thermal ALD of NbSi2 on Si-terminated NbSi2(10-12) from NbH3Cp2, then SiH3Cl, doses: 10 Pa for 2 s then 100 Pa for 10 s, with 5 s purges / a mean-field microkinetic model on rev-vdW-DF2 (worse than guessing on published processes) (remark: this model missed its lab check; the model has no sink for the precursor's carbon, so any that stays limits growth; saturation is unsure, as dense layers rebuild the surface; no growth of NbSi2, with solid SiC favoured; that may be false, as this functional puts deposition too far uphill) / net Nb growth per cycle (200 °C): 0.00 atoms/nm² / net Si growth per cycle (200 °C): 0.00 atoms/nm² / net Nb growth per cycle (300 °C): 0.00 atoms/nm² / net Si growth per cycle (300 °C): 0.00 atoms/nm² / net Nb growth per cycle (400 °C): 0.00 atoms/nm² / net Si growth per cycle (400 °C): 0.00 atoms/nm²